Simulation summary

According to DFT-PBE, tetragonal Al3As2Sb [No. 119] (remark: doubtful) has a m_e* of 0.14 m_0.
According to DFT-PBE, LaLuAl2O6 [R32] (+2.4% biaxial strain in the (0001) plane) has a m_e* of 2.43 m_0.
At the RPBE level, thenardite (Na2SO4) [No. 70] (under biaxial strain of +4.5% in the (001) plane) shows a m_e* of 0.54 m_0.
According to DFT-PBE, SnGeSi10 [Cm] (-1% biaxial strain in the (100) plane) has a m_e* of 0.27 m_0.
According to DFT-PBEsol, orthorhombic Ti3SrBa2O9 [No. 65] (under biaxial strain of -2% in the (001) plane) has a m_e* of 0.55 m_0.
At the DFT-PBEsol level, tetragonal TiZrHf2O8 [No. 121] shows a m_e* of 2.74 m_0.
At the DFT-PBEsol level, monoclinic AlCu2ScO4 [No. 12] (under biaxial strain of +1.5% in the (001) plane) shows a m_e* of 0.63 m_0.
At the DFT-r2SCAN level, Ge2SeTe [Pmn21] (+2.25% shear strain between [001] and [010]) shows a m_e* of 0.36 m_0.